DFT-LDA predicts that C substituting for O (next to 1 Cu) in Sr2CuO3 (Immm) (1 in 15) has a density of states within about 0.4 eV of the Fermi level of 0.270 states/eV per atom.
HSEsol predicts that Ge substituting for As in Sc2Pt8As (P4/mmm) (1 in 4) has a density of states within about 0.4 eV of the Fermi level of 0.323 states/eV per atom.
r2SCAN+SOC predicts that neutral V_Ca in Ca-Mg-Sn compound CaMgSn6 (P4/mmm) (32 atoms per supercell) has a density of states within about 0.4 eV of the Fermi level of 0.436 states/eV per atom.
TASK gives Li_Ge in titanium germanide (Ti5Ge3) (P63/mcm) (doped with 16.7% lithium) a density of states within about 0.4 eV of the Fermi level of 0.714 states/eV per atom.
DFT (PBEsol) predicts that a neutral La vacancy (16-fold site) in La3Pt7Ag2 (C2/m) (36-atom cell) has a density of states within about 0.4 eV of the Fermi level of 0.558 states/eV per atom.
HISS gives a neutral Ti vacancy (site 2 of 3) in Ti5MoCo4 (P4/mmm) (40-atom cell) a density of states within about 0.4 eV of the Fermi level of 0.547 states/eV per atom.
DFT (r2SCAN) predicts that neutral N_C (site 1 of 2) in Ti7HfC2N2 (Pmm2) (36 atoms per supercell) has a density of states within about 0.4 eV of the Fermi level of 0.519 states/eV per atom.
MS2 predicts that the Zr-Pt-Ag compound ZrPt6Ag (P4/mmm) has a density of states within about 0.4 eV of the Fermi level of 0.767 states/eV per atom.
DFT (PBEsol) gives Sc substituting for Ta (site 2 of 4) in Ta8RuAlC6 (P-6m2) (3.12% Sc) a density of states within about 0.4 eV of the Fermi level of 0.323 states/eV per atom.
optB88-vdW gives Au substituting for Mg (next to 2 Ga, 8 Mg and 2 Zn) in Mg6ZnGa (Fmmm) (1 in 24) a density of states within about 0.4 eV of the Fermi level of 0.385 states/eV per atom.
DFT (r2SCAN) predicts that Co_Ir in Fe-Ir compound Fe3Ir (R-3m) (1 in every 8 substituted) has a density of states within about 0.4 eV of the Fermi level of 0.478 states/eV per atom, a spin polarisation near the Fermi level of -27.05 %, a net spin moment of the cell of 76.2 μB and a largest spin moment on one atom of 2.997 μB.
DFT (r2SCAN) predicts that As_Si in calcium rhodium silicide (CaRhSi) (P4/nmm) (1 in every 8 substituted) has a density of states within about 0.4 eV of the Fermi level of 0.485 states/eV per atom.
rMS-RPBEl predicts that In substituting for Al in YPt4Ga2Al (R-3m) (1 in 4) has a density of states within about 0.4 eV of the Fermi level of 0.285 states/eV per atom.
DFT (r2SCAN) gives Co_Ru in Cr-Ru-Ir compound CrRuIr6 (P4/mmm) (1 in every 4 substituted) a density of states within about 0.4 eV of the Fermi level of 0.867 states/eV per atom, a spin polarisation near the Fermi level of 9.91 % and a largest spin moment on one atom of 2.466 μB.
DFT (PBEsol) gives zinc cadmium tin telluride (ZnCdSn6Te8) (I4/mmm) a density of states within about 0.4 eV of the Fermi level of 0.222 states/eV per atom.
BEEF-vdW predicts that Zn_In in Au-Ag-In compound AuAg3In (R3m) (1 in every 7 substituted) has a density of states within about 0.4 eV of the Fermi level of 0.315 states/eV per atom.
DFT (PBEsol) gives neutral V_Ag in Mg-Au-Ag compound Mg2AuAg (P4/mmm) (32 atoms per supercell) a density of states within about 0.4 eV of the Fermi level of 0.289 states/eV per atom.
rev-vdW-DF2 predicts that D022 titanium trialuminide (I4/mmm) has a density of states within about 0.4 eV of the Fermi level of 0.465 states/eV per atom.
vdW-DF3-opt2 gives Zr substituting for Ba (site 2 of 2) in Ba3Cu4P4 (P-3m1) (1 in 9) a density of states within about 0.4 eV of the Fermi level of 0.364 states/eV per atom.
hybrid DFT (HSE06) gives WGeSi (I4mm) a density of states within about 0.4 eV of the Fermi level of 0.105 states/eV per atom.
DFT (PBEsol) predicts that tantalum niobium carbide (Ta7NbC8) (P2/m) has a density of states within about 0.4 eV of the Fermi level of 0.314 states/eV per atom.
vdW-DF-C09 gives Li_Au in cobalt gold silicide (Co2AuSi4) (R-3m) (1 in every 4 substituted) a density of states within about 0.4 eV of the Fermi level of 0.387 states/eV per atom.
DFT (r2SCAN) gives Zr6CN3 (C2) a density of states within about 0.4 eV of the Fermi level of 0.371 states/eV per atom, a shear modulus (Hill average) of 118.2 GPa, a Young's modulus (Hill average) of 291.8 GPa, an energy of mixing from Zr3N2 and Zr3C2 in the Immm structure of -19.97 meV/atom, a Poisson's ratio (Hill average) of 0.235 and a longitudinal speed of sound in a polycrystal of 7.141 km/s.
r2SCAN+SOC predicts that the Ag-Ga-Sn compound Ag9GaSn17 (I4mm) has a density of states within about 0.4 eV of the Fermi level of 0.368 states/eV per atom.